DFT results

formula  symmetry  case  theory  remark  ⁷Li A-tensor eigenvalue with the smallest absolute value [MHz]  ⁷Li A-tensor eigenvalue with the second-largest absolute value [MHz]  ⁷Li A-tensor eigenvalue with the largest absolute value [MHz]
MgO  Fm-3m  Ga on Mg's site next to Li on Mg's site, charge +1, spin 1/2, about Cs symmetry, nucleus: Li with 6 O at 1.96 to 2.31 Å, part of the defect, 2.31 Å from the atom with the most spin  HSE06  HSE06, which gave the structure, may spread the hole too far  -1.69  -7.45  -7.47
Si-I  -  Pt_Si–Li_i complex, charge -1, spin 1, about Cs symmetry, nucleus: Li with 1 Pt at 2.45 Å and 9 Si at 2.45 to 2.77 Å, part of the defect, 2.45 Å from the atom with the most spin  HSE06  the ground state is unsure; sensitive to the k-mesh  1.61  1.97  3.15
wurtzite AlN  -  Li_Al–Mg_Al complex, charge 0, spin 3/2, about Cs symmetry, nucleus: Li with 4 N at 1.97 to 2.12 Å, part of the defect, 1.97 Å from the atom with the most spin  HSE06  -  -1.80  2.35  3.09